* Mo1 Se1 Te1 [#186]: rev-vdW-DF2 lattice constant a 3.425 Å, unit cell dimension c 13.53 Å, ρ_calc 7.309 g/cc, mean distance to the closest neighbouring atom 2.612 Å, shortest bond length from Se to its first coordination sphere 2.552 Å, distance from Se to its farthest first-shell neighbor 2.552 Å
* Ag1 Al6 Hf4 Zn1 [#12], +4.5% shear strain between [010] and [100]: rev-vdW-DF2 near-Fermi-level density of states (DOS, window half-width ≈ 0.4 eV) 0.546 states/eV per atom, E(ε) − E(0) 9.039 meV per atom, shear stress σs 3.691 GPa
* O3 Sn2 Zn1, 2D slab, +4% biaxial strain in its plane: PBE (remark: without LO-TO splitting) top zone-centre optical mode 473 1/cm
* Sn1 Te2 Zn1 [#186]: AM05 ΔEf -0.12 eV atom⁻¹
* Hg1 Se2 Zn1 [#156]: PBEsol volume per atom 25.6 Å³ per atom
* S2 Se1 Zn3 [#21], +1.2% uniaxial strain along [010]: Stillinger-Weber (force field) (remark: doubtful: it relaxed to a cell whose proportions differ from the given one's by over 8%) volume per atom 19.6 Å³ per atom
* rhombohedral KNbO3 [#160]: PBE0 theoretical minimum direct band gap 5.332 eV
* Mg3ZnO4 [R-3m]: MACE-MPA-0 (machine-learned potential) Debye temperature from elastic constants 710.3 K
* Ba1 Br1 Cl1 O6 [#9], +2.4% biaxial strain in the (010) plane, other dimensions held: PBEsol theoretical minimum direct band gap 4.183 eV
* Bi1 Sb1 [#225]: PBE+D3 (remark: doubtful) near-Fermi-level density of states (DOS, window half-width ≈ 0.2 eV) 0.199 states/eV per atom, total-energy difference E − E_R3m 51.95 meV per atom
* Mg3CdZn2O6 [Cm]: mBJ (remark: doubtful) hole eff. mass (directional harmonic avg.) 1.691 m0
* S2 Se1 Te3 Zn6 [#157], +1.6% biaxial strain in the (0001) plane, other dimensions held: HSE06@PBE theoretical band gap 1.16 eV